Computed values

Q: What does r2SCAN + SOC give for SrSe₃ [Pc, no. 7]?
A: The energy separation of the spin-split valence bands is 4 meV, the valence-band spin-splitting coefficient α is 0.12 eV Å, the spin splitting of the conduction band is 0.00 meV and the conduction-band spin-splitting coefficient α is 0.29 eV Å.

Q: What does r2SCAN+rVV10 give for Ba₂IBrF₂ [P4mm, no. 99]?
A: The E_form is -3.3 eV per atom.

Q: What does DFT (r2SCAN) give for rock-salt holmium monoselenide [Fm3̄m, no. 225]?
A: The shear modulus of elasticity is 35.7 GPa, the modulus of elasticity is 94.7 GPa, the Poisson's coefficient ν is 0.33, the density is 8.74 g cm⁻³, the bulk modulus B is 90.7 GPa and the Ranganathan–Ostoja-Starzewski anisotropy index is 5.9.

Q: What does DFT (r2SCAN) give for YbNi₂P₂ [I4/mmm, no. 139]?
A: The electron occupation of the 5d subshell per ytterbium atom is 2.2, the electron occupation of the 4f subshell per ytterbium atom is 13.7, the occupied Yb 4f band center relative to the Fermi level is -0.42 eV, the electron occupation of the 3d subshell per nickel atom is 8.9, the occupied Ni 3d band center relative to the Fermi level is -2.44 eV and the electron occupation of the 3p subshell per phosphorus atom is 3.7.

Q: What does r2SCAN+rVV10 give for Na₂Pd(OH)₆ [P3̄, no. 147]?
A: The electron effective mass m* is 1.80 m_e.

Q: What does DFT (r2SCAN) give for Mg₃Ni₂In₄ [C2/m, no. 12]?
A: The spectral reflectance R(λ) at 450 nm is 66 %, the spectral reflectance R(λ) at 550 nm is 66 %, the spectral reflectance R(λ) at 633 nm is 68 % and the spectral reflectance R(λ) at 650 nm is 69 %.

Task: estimate the DFT (r2SCAN) result for Fe₄Co₃ [I4/mmm, no. 139].
Answer: CIE 1976 lightness 76, a* 2, b* 0.00 and chroma (C*_ab) 2

Q: What does DFT (r2SCAN) give for CaFe₄As₃ [Pnma, no. 62]?
A: The absorption cross section per particle volume (C_abs/V) for a small sphere immersed in water, 400 to 700 nm is 19 μm²/μm³ and the absorption cross section per particle volume (C_abs/V) for a small sphere immersed in water, 700 to 1350 nm is 5.7 μm²/μm³.